Calculated properties

| Crystal | Case | Functional | Remark | Result |
|---|---|---|---|---|
| homogeneous gas-phase protolytic reaction between TaF$_4$I and HI producing TaF$_3$I$_2$ and HF | - | transition-state theory with Eckart tunneling on PBE0-D3(BJ)//ωB97X-D3(BJ) | the same calculation in ωB97M-V missed its lab check on rates | log10 of the rate constant in cm³ molecule⁻¹ s⁻¹ (100 °C, high-pressure limit) -18.2; log10 of the rate constant in cm³ molecule⁻¹ s⁻¹ (200 °C, high-pressure limit) -17.3; log10 of the rate constant in cm³ molecule⁻¹ s⁻¹ (300 °C, high-pressure limit) -16.6; log10 of the rate constant in cm³ molecule⁻¹ s⁻¹ (400 °C, high-pressure limit) -16.1 |
| aqueous conversion of [Ge(C2H3NO2)(OH)3]⁻ (trigonal bipyramidal, singlet, ligand bound by 1 O on N and 1 carbonyl O) to [Ge(C2H4NO2)(OH)4]⁻ (trigonal bipyramidal, singlet, ligand bound by 1 O on N, protonated at amide N) | balanced by liquid water; ligand, in any protonation state: acetohydroxamate | PBE0-D3(BJ)/SMD//B3LYP-D4 with no outer waters | not checked against measurements | standard Gibbs energy change at 25 °C 14.0 kJ/mol |